## L12 FePd3 in Pm-3m, sodium substitutional on palladium, on 1 of 24 sublattice sites
PET-OMat-S (machine-learned potential) results
substitution energy: 1.03 eV

## KAg2SbSe4 in I-42m, (100) face, 17.5-Å-thick slab
GGA-PBEsol results
ionization energy: 4.58 eV

## ordered Sn0.4Ge0.6 in C2/m, indium substitutional on germanium (site 2 of 3), on 1 of 18 sublattice sites
GGA-PBEsol results
density of states within about 0.4 eV of the Fermi level: 0.151 states/eV per atom

## Ge9Si7 in Cm, neutral Ge vacancy (site 3 of 9), 48-atom cell
r²SCAN results
mean outward shift of the defect site's first shell of neighbours: -0.247 Å
largest shift of a host atom: 0.262 Å

## Sc3FeGa3Sn2 in P-62m, (10-10) face, 12.0-Å-thick slab
GGA-PBEsol results
work function: 3.76 eV

## BaZrAs2O8 in P-3, antimony substitutional on arsenic, on 1 of 6 sublattice sites
GGA-PBEsol results
substitution energy: 1.14 eV

## ZrNbSb in Pnma, (100) face, 7.3-Å-thick slab
GGA-PBEsol results
theoretical band gap: 0.00 eV

## RuAgO4 in I41/a
PBEsol+DMFT results
largest lasting moment of a d shell in the paramagnet: 0.245 μB
largest instantaneous moment of a d shell: 1.677 μB
mass enhancement of the quasiparticles: 1.135

## L12 Ni3Fe in Pm-3m, Mn substituting for Ni, 1 in 24
r²SCAN results
density of states within about 0.4 eV of the Fermi level: 0.621 states/eV per atom
spin polarisation near the Fermi level: -57.14 %
net spin moment of the cell: 45.17 μB
largest spin moment on one atom: 3.581 μB

## V4Mo3 in R-3m
GGA-PBEsol results
bulk modulus: 233 GPa

## Pd (palladium) in R-3m, (0001) face, 20.4-Å-thick slab
HSEsol results
density of states within about 0.2 eV of the Fermi level: 1.558 states/eV per atom

## Al6C3N2 in R-3m, H substituting for C (4-fold site), 1 in 9
GGA-PBEsol results
lattice constant a: 3.219 Å
lattice constant c: 41.05 Å
mean distance from the doped site to its 4 nearest neighbours: 2.064 Å
change in volume per atom: -0.654 %

## SrSn2Te3 in Pmc21, bismuth substitutional on tin (6-fold site), on 1 of 8 sublattice sites
N12 results
remark: doubtful: it includes the strain energy of another functional's geometry
substitution energy: 0.77 eV

## Ta3WCu4Al4 in Cm, hafnium substitutional on tantalum (next to 7 Al, 5 Cu, 1 Ta and 3 W), on 1 of 9 sublattice sites
MACE-MPA-0 (machine-learned potential) results
substitution energy: -0.26 eV

## Sr2CaPd3Sb4 in P-4m2, neutral antimony vacancy (site 1 of 3), 30-atom simulation cell
LDA results
density of states within about 0.4 eV of the Fermi level: 0.454 states/eV per atom

## BaZn6Si2 in P4/mmm
HSE12s results
density of states within about 0.4 eV of the Fermi level: 0.236 states/eV per atom